{"compound": "ZnSnO3", "space_group": "R32", "system": "at 5 GPa", "method": "rigid-ion Morse (force field)", "cell volume per atom [A^3/atom]": 11}
{"compound": "FePt2Li", "space_group": "P4/mmm", "method": "MACE-MPA-0 (machine-learned potential)", "remark": "not the ground state", "E_f [eV/atom]": -0.4}